Computed values

## ZnTlGaO4 [R3m], O-site N (next to 1 Ga), on 1 of 16 sublattice sites
DFT (PBE) results
ΔE_sub: 4.5 eV

## Ge5SiN8 [I-4], neutral Si interstitial, 28-atom cell
AM05 results
computed largest energy gap near the Fermi level: 1.016 eV
computed energy gap between occupied and unoccupied states: 1.016 eV